Calculated properties

tetragonal KMnCl3 [No. 127], (101) surface, 8.1 Å thick layer
functional: PBEsol
remark: not the ground state
electron affinity: 4.00 eV

rhombohedral Ca2AuO2Br [No. 166], (11-20) surface, 3.8 Å thick layer
functional: HISS+SOC
electron affinity: 1.53 eV